Computed values

Calculations on Hf<sub>2</sub>TiN<sub>3</sub> (space group P-3m1) (double counting: following, bands: r2scan, kelvin: 600) with r2SCAN+DMFT at 600 K, paramagnetic yield a paramagnetic DMFT band gap of 0.0 eV, a m*/m<sub>DFT</sub> from DMFT of 1.12, a long-lived local magnetic moment (DMFT) of 0.12 μ_B and a DMFT local moment μ<sub>loc</sub> (instantaneous) of 1.438 μ_B.
Calculations on Sr3Pd4As4 (space group Immm) with r2SCAN+rVV10 yield a heat of formation of -0.97 eV/atom.
Calculations on CsCeS2 (space group R-3m) with r2SCAN+rVV10 yield a modulus of rigidity (G) of 23 GPa and a Young's modulus E of 59 GPa.
With r2SCAN+rVV10, we obtain for ABW-type LiZnPO<sub>4</sub>·H<sub>2</sub>O a volumetric mass density of 2.97 g cm⁻³, an energy above the lowest-energy combination of other phases of 13 meV per atom and a cohesive energy of 4.54 eV/atom. Measurements on it find a density of 2.86 g/cm³ (zeolite ABW type, powder, 298 K, calculated from X-ray cell, X-ray Rietveld refinement).